trigonal ordered Sn$_{0.5}$Si$_{0.5}$C(11-20) in P3m1, 8.4 Å film; PBE; EA 4.54 eV